Calculated properties

B20 RuSi, tellurium replacing silicon (Te_Si), 1/16 substitution | r2SCAN+rVV10 | ΔE_sub: 3.29 eV
orthorhombic TaSi₂C₃ [Cmc2₁], (010) surface plane, thickness t = 8.5 Å | PBEsol | work function: 4.31 eV
monoclinic SrCa₅Se₆ [C2/m], (010) surface plane, thickness t = 18.9 Å | r2SCAN+D3(BJ) | ionization potential: 4.59 eV
orthorhombic TaW₂B₄ [Immm], (100) surface plane, thickness t = 7.7 Å | TM (remark: doubtful: it includes the strain energy of another functional's geometry) | γ_surf: 3.65 J/m²
rhombohedral GeSi₅ [R3] | HSE06 | calculated widest gap in the density of states around EF: 0.927 eV | calculated electronic gap between occupied and empty levels: 0.927 eV
hexagonal Ge2Bi2Te5 [P-3m1], neutral Li interstitial, 36-atom cell, from the pure elements | rVV10 | formation enthalpy: -0.87 eV
chalcopyrite CuBSe₂ [I-42d], (110) surface plane, thickness t = 5.6 Å | PBEsol | calculated minimum vertical band gap: 0.675 eV
tetragonal Zr₂Ti₂CrN₅ [I4/mmm] | MACE-MPA-0 (machine-learned potential) | cell volume per atom: 10.7 Å³ per atom
monoclinic CoGe₂ [C2/m], (100) surface plane, thickness t = 14.4 Å | r2SCAN | work function: 4.64 eV
Bi₂S₂Se, neutral selenium vacancy defect (Vac_Se) in a sheet, 35 atoms per supercell, pure elements as reference | MACE-MPA-0 (machine-learned potential) | formation enthalpy: 1.55 eV
Cd2SnSe4 [I-42m] | r2SCAN | calculated widest gap in the density of states around EF: 1.520 eV | calculated electronic gap between occupied and empty levels: 1.520 eV
Hf6AgSb2, (10-10) film, about 13 Å thick (on the ordered crystal's own axes), with Ti for the outermost Hf | HSEsol | calculated VBM–CBM gap: 0.00 eV
tetragonal MoPd₃ [I4/mmm], (100) surface plane, thickness t = 5.7 Å | r2SCAN | γ_surf: 2.24 J/m²
rhombohedral Sn₂Se₃ [R-3m], 2D slab, 2-layer | LDA | work function: 5.27 eV
tetragonal AgCuZn₂ [I-4m2] | HSE06 | D(E) averaged from about 0.4 eV below to about 0.4 eV above EF: 0.176 states/eV per atom
Sr2Pt4PdGa3 [P-4m2], neutral Sr vacancy, 30-atom cell | r2SCAN+SOC | D(E) averaged from about 0.4 eV below to about 0.4 eV above EF: 0.376 states/eV per atom
orthorhombic InAlPAs [Pmm2], neutral aluminum vacancy defect (Vac_Al) (next to 4 As), simulation box of 32 atoms | PBEsol | largest atomic spin magnetic moment: 0.093 μB
tetragonal Cr₂Pd₉Sb [P4/mmm], neutral palladium vacancy defect (Vac_Pd) (site 2 of 4), simulation box of 24 atoms | PBEsol | D(E) averaged from about 0.4 eV below to about 0.4 eV above EF: 0.941 states/eV per atom | near-EF spin polarization: 50.50 % | total spin moment ms of the cell: 12.34 μB | largest atomic spin magnetic moment: 3.066 μB
hexagonal La₃AgSnSe₇ [P6₃] | HSE06 | calculated widest gap in the density of states around EF: 2.108 eV | calculated electronic gap between occupied and empty levels: 2.108 eV
monoclinic MgGa₂Se₃Te [C2] | r2SCAN | electron effective mass: 0.23 m_e
tetragonal CuAgIn₁₂Bi₂ [I4/mmm] | PBEsol | cell volume per atom: 24.6 Å³ per atom
orthorhombic YTaO₄ [Pmn2₁], neutral oxygen vacancy defect (Vac_O) (3-fold site), 24 atoms per supercell, pure elements as reference | MACE-MPA-0+D3(BJ) (machine-learned potential) | formation enthalpy: 5.62 eV
orthorhombic Mg₂Zn₃Ga₄ [Fmmm], copper replacing gallium (Cu_Ga), 1/16 substitution | HSE06 | D(E) averaged from about 0.4 eV below to about 0.4 eV above EF: 0.292 states/eV per atom
trigonal Co₂AlSi₂ [P-3m1], tin replacing silicon (Sn_Si), 1/18 substitution | HSE06 (remark: doubtful: it includes the strain energy of another functional's geometry) | ΔE_sub: 1.60 eV
monoclinic Pd₂Cu₂Ag₃ [Cm] | EAM (force field) | vt (polycrystal): 1.879 km s⁻¹ | Debye temperature from elastic wave velocities: 255.8 K
Mg2Ir2Si [P4/mbm] | PBEsol | ΔEf: -0.52 eV per atom
Au6Ag2Ge [Cmmm], (010) surface, 14.1 Å film | HSE06 | work function: 4.86 eV
tetragonal AuO [I4₁/a], (110) surface plane, thickness t = 4.8 Å | MS0 (remark: doubtful: it includes the strain energy of another functional's geometry) | γ_surf: 0.78 J/m²
cubic Sr₃LaFe₄O₁₂ [Im-3m], neutral carbon interstitial defect (Cᵢ), simulation box of 40 atoms | r2SCAN | displacement d_max of the most displaced host atom: 0.864 Å
TiVO4 [P21/m], (001) surface, 17.9 Å film | r2SCAN | magnetization M: 0.17 μ_B/atom
monoclinic Sc₄InBiO [P2₁/m], neutral oxygen vacancy defect (Vac_O), 28 atoms per supercell, pure elements as reference | HSE06 (remark: doubtful: it includes the strain energy of another functional's geometry) | formation enthalpy: 5.82 eV
CoI3 [R-3], sheet, 1 layer | HSE12s+SOC | ionization potential: 5.69 eV